When Al substituting for Sn (3-fold site) in Sn2Ge2STe3 (R3m) (1 in 8) is calculated with HSE (remark: doubtful: it includes the strain energy of another functional's geometry), the substitution energy is -0.09 eV. We ran GGA-PBEsol on Ba substituting for Ca in CaB2H8 (P42/m) (1 in 4) and found that its substitution energy is -0.19 eV. When Li on the Ag site in tetragonal Pt₆AgIn (P4/mmm, tetragonal) (sublattice concentration 1/4) is calculated with GGA-PBEsol, the substitution energy is -1.48 eV. When Mn on the Ru site in hexagonal RuI₃ (P6₃/mcm, hexagonal) (sublattice concentration 1/6) is calculated with r²SCAN (remark: doubtful: it includes the strain energy of another functional's geometry), the substitution energy is -2.02 eV.